Crystal; Case; Functional; Remark; E(parent bulk) − E(monoclinic P21/c bulk) [meV per cation]
a free-standing (001) film of 6 cation layers cut from tetragonal (P42/nmc) Hf0.5Zr0.5O2; indexed on a 3.6 × 3.6 × 5.2 Å cell, Hf and Zr in alternate planes, with 2 H2O taken up on each face per 26 Å² cell; one-shot HSE06 on r²SCAN+rVV10 orbitals and geometries; not checked against measurements; 125.5